Computed values

We ran PBE on a two-dimensional structure of ordered GeS1.5Se0.5 and found that its computed bandgap is 0.24 eV.
We ran HSE06@PBE on orthorhombic Ga3PAsSb (Imm2) (+1% (001) biaxial strain) and found that its computed Eg^dir is 0.962 eV.
We ran BLYP on a two-dimensional structure of PtMoTe4 and found that its N(E) within ~0.2 eV of EF is 0.684 states/eV per atom, its spin polarization around the Fermi energy is -5.91 % and its largest atomic spin magnetic moment is 0.574 μB.
We ran PET-MAD-S 1.6+D3(BJ) (machine-learned potential) on monoclinic Sr2InNbN4 (C2/m) and found that its V/N is 13.9 Å³/atom.
When cubic MnTi2O4 (Fd-3m) (uniaxial [110] strain of +1.5%) is calculated with BLYP, the magnetic moment is 0.51 μB/atom.
When In2CN (R-3m) is calculated with PBE, the bulk elastic modulus is 137 GPa.
We ran PBE on orthorhombic AlNbO4 (Cmmm) (+1% (001) biaxial strain) (remark: without LO-TO splitting) and found that its ω_max(Γ) is 778 cm^-1.
We ran MACE-MPA-0 (machine-learned potential) on tetragonal Au2In2SnSb (P-4m2) and found that its bulk elastic modulus is 60 GPa.
When orthorhombic ordered AlAs0.5Sb0.5 (Pmn2_1) (uniaxial [010] strain of -4.5%) is calculated with PBEsol, the energy relative to the unstrained structure is 16.18 meV/atom and the uniaxial tensile stress (negative in compression) is -4.500 GPa.
When orthorhombic LuTaO4 (Cmmm) is calculated with PBE (remark: doubtful), the average electron effective mass is 0.94 mₑ.
When CsCl-type CoAl (+2% (001) biaxial strain) is calculated with r2SCAN, the N(E) within ~0.2 eV of EF is 0.399 states/eV per atom, the average Fermi velocity is 2.752 10⁵ m/s, the energy relative to the unstrained structure is 10.54 meV/atom and the mean in-plane normal stress in the tension-positive convention is 7.368 GPa.
When orthorhombic Sr2SnZrO6 (Amm2) (external pressure of 4 GPa) is calculated with PBE, the V/N is 13.9 Å³/atom.